DFT results

[LAK + Landauer transport] Sc-doped Σ9 (221)[1-10] symmetric tilt grain boundary in fcc Cu, substitutional at Cu site, 1.3 solute atoms/nm² (remark: the same calculation in r2SCAN missed its lab check on pure metals' clean boundaries; may not be converged): ΔRA relative to the clean boundary = 0.066 fΩ m², RA product = 0.321 fΩ m², electron reflection coefficient R (mean) = 26.7 %, Landauer conductance per unit area = 0.8338 ×10¹⁵ S/m²
[PBEsol + Landauer transport] Mg solute at the Σ5 (210)[001] STGB in bcc Mo, substitutional at Mo site, 1.13 solute atoms/nm² (remark: the same calculation in r2SCAN missed its lab check on pure metals' clean boundaries; may not be converged): ΔRA relative to the clean boundary = 0.045 fΩ m², RA product = 0.952 fΩ m², electron reflection coefficient R (mean) = 54.4 %, Landauer conductance per unit area = 0.5712 ×10¹⁵ S/m²
[r²SCAN + Landauer transport] Zn-decorated (10-13)[1-210] symmetric tilt grain boundary in hcp Ru, substitutional at Ru site, 4.5 solute atoms/nm² (remark: this method missed its lab check on pure metals' clean boundaries; may not be converged): ΔRA relative to the clean boundary = 0.244 fΩ m², RA product = 0.562 fΩ m², electron reflection coefficient R (mean) = 49.7 %, Landauer conductance per unit area = 0.8846 ×10¹⁵ S/m²
[LAK + Landauer transport] Σ3 (112) symmetric tilt grain boundary about the [1-10] axis in CsCl-type NiAl, with S substituting for Ni, number of solute atoms per unit GB area = 2.49 nm⁻² (remark: the same calculation in r2SCAN missed its lab check on pure metals' clean boundaries; may not be converged): ΔRA relative to the clean boundary = 0.532 fΩ m², RA product = 0.838 fΩ m², electron reflection coefficient R (mean) = 46.7 %, Landauer conductance per unit area = 0.5569 ×10¹⁵ S/m²
[LAK + Landauer transport] S substituting for Co at the Σ9 (221)[1-10] symmetric tilt grain boundary in fluorite CoSi2, number of solute atoms per unit GB area = 0.79 nm⁻² (remark: the same calculation in r2SCAN missed its lab check on pure metals' clean boundaries; the solute hardly binds there; the solute's site lies off the boundary plane; may not be converged): ΔRA relative to the clean boundary = 0.070 fΩ m², RA product = 2.13 fΩ m², electron reflection coefficient R (mean) = 63.2 %, Landauer conductance per unit area = 0.2969 ×10¹⁵ S/m²
[r²SCAN + Landauer transport] interstitial B at the Σ3 (112)[1-10] symmetric tilt grain boundary in CsCl-type RuAl, 2.29 solute atoms per nm² (remark: this method missed its lab check on pure metals' clean boundaries; may not be converged): ΔRA relative to the clean boundary = 0.131 fΩ m², RA product = 0.786 fΩ m², electron reflection coefficient R (mean) = 51.8 %, Landauer conductance per unit area = 0.6589 ×10¹⁵ S/m²
[LDA + Landauer transport] Mn in the Σ = 5 (310) symmetric tilt boundary of fcc Rh, tilt axis [001], substitutional at Rh site, 1.09 solute atoms/nm² (remark: the same calculation in r2SCAN missed its lab check on pure metals' clean boundaries; what a magnetic solute adds depends strongly on the functional; may not be converged): ΔRA relative to the clean boundary = -0.014 fΩ m², RA product = 0.529 fΩ m², electron reflection coefficient R (mean) = 55.5 %, Landauer conductance per unit area = 1.049 ×10¹⁵ S/m²